Simulation summary

With r²SCAN, we obtain for rhombohedral CaRhPd₂Ga₄ (space group R3̄m) a width of the energy range where the principal components of Re ε differ in sign of 0.00 eV and an avg. Im ε_inter for λ from 800 to 2500 nm of 27.